DFT results

compound & symmetry & case & method & highest spin moment of any atom [μB] \\
\hline
VPt3S8 & C2/m & - & DFT-HSE06 & 1.573 \\
orthorhombic Mn$_{4}$P$_{2}$O$_{9}$ & Pnma & - & PBEsol+U & 4.640 \\
tetragonal Rb$_{3}$MnO$_{4}$ & I$\bar{4}$2m & external pressure of 0.5 GPa & PBEsol+U & 1.921 \\
monoclinic In$_{3}$Co$_{3}$V$_{2}$O$_{14}$ & Cm & - & PBE+U & 2.990 \\